First-principles data

gaseous WSF, name: fluorosulfidotungsten
functional: binary-encounter-Bethe (BEB) theory on G0W0 levels//ωB97X-D3(BJ)
remark: not checked against measurements
70 eV total electron ionisation (EI) cross-section: 10.5 Å²
100 eV total electron ionisation (EI) cross-section: 10.1 Å²
200 eV total electron ionisation (EI) cross-section: 8.00 Å²
500 eV total electron ionisation (EI) cross-section: 4.73 Å²
1000 eV total electron ionisation (EI) cross-section: 2.88 Å²

gaseous Sr(OH)2, name: dihydroxostrontium
functional: binary-encounter-Bethe (BEB) theory on G0W0 levels//ωB97X-D3(BJ)
remark: not checked against measurements
70 eV total electron ionisation (EI) cross-section: 8.61 Å²
100 eV total electron ionisation (EI) cross-section: 8.38 Å²
200 eV total electron ionisation (EI) cross-section: 6.72 Å²
500 eV total electron ionisation (EI) cross-section: 3.99 Å²
1000 eV total electron ionisation (EI) cross-section: 2.43 Å²